According to optB88-vdW//rev-vdW-DF2, splitting of HCOOH* into HCO* and OH* on the (0001) face of ruthenium with preadsorbed oxygen at 9.8 × 10¹⁴ cm⁻² (slab cell with a surface area of 1.02 nm²) (remark: the same calculation in rev-vdW-DF2 missed its lab check on clean surfaces' barriers; the barrier may be too high, as the path starts above the reactants' lowest state; the layer rearranges into a higher form than its reference, and a lower one may exist) has an Ea from the adsorbed reactant of 0.87 eV, an activation energy of the reverse reaction from the separately adsorbed products of 0.25 eV and a ΔEa,app (covered − clean), with gas-phase reference states of 0.51 eV.
According to rev-vdW-DF2, the reaction cyclo[C(CH2)CHCHCHCH]* → cyclo[C(CH2)CCHCHCH]* + H* on Si-terminated ZrSi2(021) (axes c < a < b) (remark: this method missed its lab check) has an Ea from the adsorbed reactant of 0.78 eV and a transition-state energy relative to the gas-phase reactant of -1.54 eV.
At the optB88-vdW//rev-vdW-DF2 level, the reaction SiH3Br* → SiH2Br* + H* on Si/Ti-terminated C54-TiSi2(131) (axes a < b < c) (remark: the same calculation in rev-vdW-DF2 missed its lab check; it probably has a faster way to split) shows an Ea from the adsorbed reactant of 0.04 eV and a transition-state energy relative to the gas-phase reactant of -1.58 eV.
At the rev-vdW-DF2 level, C2H5* → CH3CH* + H* on the Al-terminated NiAl(100) surface (remark: this method missed its lab check) shows an Ea from the adsorbed reactant of 1.28 eV.
According to RPBE//rev-vdW-DF2, the reaction Rh(hfac)(CO)2* → Rh(CO)2* + hfac* on Rh(111) precovered with 23.5 B per nm² (1.57 nm² cell, hfac: hexafluoroacetylacetonate) (remark: the surface itself rearranges; the layer has a lower arrangement that the search missed; the saddle has no imaginary mode on a rigid slab; the search may have missed a lower arrangement of the layer; DFT didn't follow the whole path; an earlier saddle may be higher) has an Ea from the adsorbed reactant of 0.90 eV.
At the RPBE//rev-vdW-DF2 level, the reaction Si2Cl6* → 2 SiCl3* on Co/Si-terminated CoSi(100) precovered with 2.6 Me-amd per nm² (1.56 nm² cell, Me-amd: N,N'-dimethylacetamidinate) (remark: the barrier may be too high, as the path starts above the reactants' lowest state; the barrier may be too low, as DFT didn't follow the whole path; the reactant is unbound in this method, so this means little) shows an Ea from the adsorbed reactant of 0.62 eV.
According to optB88-vdW//rev-vdW-DF2, the surface reaction CHCN(a) → CH(a) + CN(a) on NiSi(010) terminated by both Ni and Si atoms (cell with b < a < c) (remark: the same calculation in rev-vdW-DF2 missed its lab check) has an Ea from the adsorbed reactant of 1.04 eV.
According to rev-vdW-DF2, the reaction MoCp(CO)2(NO)* → Mo(cyclo[CCHCHCHCH])(CO)2(NO)* + H* on Mo(321) precovered with 10.8 H per nm² (1.67 nm² cell) (remark: this method missed its lab check on clean surfaces' barriers; an adsorbed state may be short-lived) has an Ea from the adsorbed reactant of 1.48 eV.
At the rev-vdW-DF2 level, COH* → OH* + C* on an Si-terminated (210) surface of HfSi, with the axis convention b < c < a (remark: this method missed its lab check) shows an Ea from the adsorbed reactant of 0.65 eV.
According to rev-vdW-DF2, Ir(CH3C(O)CHC(CH2)O)(C2H4)2(a) → Ir(C2H4)2(a) + CH3C(O)CHC(CH2)O(a) on iridium (100) (remark: this method missed its lab check; a bond is so stretched that an adsorbate may be little more than its pieces; the barrier may be too low, as DFT didn't follow the whole path) has an Ea from the adsorbed reactant of 0.21 eV.
At the optB88-vdW//rev-vdW-DF2 level, CH3C(CH3)N(ads) → CH3C(CH2)N(ads) + H(ads) on Al/Cu-terminated η2-CuAl(001) in the b < c < a axis setting (remark: the same calculation in rev-vdW-DF2 missed its lab check) shows an Ea from the adsorbed reactant of 1.05 eV.
At the r2SCAN+rVV10//rev-vdW-DF2 level, the reaction Hf(N(CH3)2)2(NH2)(Cp)* → Hf(N(CH3)2)(NH2)(Cp)* + N(CH3)2* on Hf/N-terminated HfN(100) (remark: the same calculation in rev-vdW-DF2 missed its lab check) shows an Ea from the adsorbed reactant of 0.62 eV.
According to optB88-vdW//rev-vdW-DF2, the SiHCl3* → SiCl3* + H* step on CsCl-type RuSi(110) with Ru/Si termination and 16.5 Ru atoms nm⁻² of precoverage (slab cell with a surface area of 0.97 nm²) (remark: the same calculation in rev-vdW-DF2 missed its lab check on clean surfaces' barriers; the program warned about an electronic state; an adsorbed state may be short-lived; it may split as it lands; the saddle is mainly another motion than the bond's breaking) has an Ea from the adsorbed reactant of 0.12 eV.
At the optB88-vdW//rev-vdW-DF2 level, splitting of surface-bound SiI3OC(CH3)(CHC(CH3)(O)) into acac* and SiI3* on the Co/Si-terminated (110) facet of CoSi2 (acac: acetylacetonate) (remark: the same calculation in rev-vdW-DF2 missed its lab check; a lower, chelated state may have been missed; a lower path, on which other bonds change too, may exist) shows an Ea from the adsorbed reactant of 0.53 eV.
According to r2SCAN+rVV10//rev-vdW-DF2, loss of N(CH3)2 from adsorbed Al(N(CH3)2)(C2H5)2, giving Al(C2H5)2* + N(CH3)2* on Al-terminated D023-ZrAl3(110) (remark: the same calculation in rev-vdW-DF2 missed its lab check; a stray imaginary mode, so a lower structure may lie near; a reactant or product has no intact minimum; further bonds break past the saddle) has an Ea from the adsorbed reactant of 0.68 eV and a transition-state energy relative to the gas-phase reactant of -1.68 eV.
At the r2SCAN+rVV10//rev-vdW-DF2 level, the elementary step SiH3N(C(CH3)(NCH(CH3)2))(CH(CH3)2)* → SiH2N(C(CH3)(NCH(CH3)2))(CH(CH3)2)* + H* over Cu(111) (remark: the same calculation in rev-vdW-DF2 missed its lab check; a lower, chelated state may have been missed) shows an Ea from the adsorbed reactant of 0.03 eV.
According to rev-vdW-DF2, CHCHCHCHCCH* → CHCCHCHCHC* + H* on N/Ti-terminated TiN(100) (remark: this method missed its lab check) has an Ea from the adsorbed reactant of 1.11 eV.
According to r2SCAN+rVV10//rev-vdW-DF2, the reaction cyclo[CH2CH2CH2CH2CH2CH2]* → cyclo[CH2CH2CH2CH2CH2CH]* + H* on Pt(111) (remark: the same calculation in rev-vdW-DF2 missed its lab check) has an Ea from the adsorbed reactant of 0.58 eV and a transition-state energy relative to the gas-phase reactant of -0.36 eV.
At the rev-vdW-DF2 level, the reaction Ru(acac)2(CO)2* → Ru(acac)(CO)2* + acac* on Al-terminated RuAl(100) precovered with 2.5 CH3 per nm² (1.61 nm² cell, acac: acetylacetonate) (remark: this method missed its lab check on clean surfaces' barriers) shows an Ea from the adsorbed reactant of 0.91 eV.
At the optB88-vdW//rev-vdW-DF2 level, the dissociation of adsorbed Ta(CH3)2(NH)Cl2 to adsorbed Ta(CH3)(NH)Cl2 and CH3 on N-terminated ε-TaN(10-11) (remark: the same calculation in rev-vdW-DF2 missed its lab check) shows an Ea from the adsorbed reactant of 0.72 eV.
According to optB88-vdW//rev-vdW-DF2, CH2CHNCH2* → CH2NCHCH* + H* on the Al-terminated Ni2Al3(10-11) surface (remark: the same calculation in rev-vdW-DF2 missed its lab check) has an Ea from the adsorbed reactant of 1.26 eV and a transition-state energy relative to the gas-phase reactant of -2.03 eV.
According to r2SCAN+rVV10//rev-vdW-DF2, the reaction AlH* → Al* + H* on Ni(111) (remark: the same calculation in rev-vdW-DF2 missed its lab check; the saddle is mainly another motion than the bond's breaking) has an Ea from the adsorbed reactant of 0.71 eV.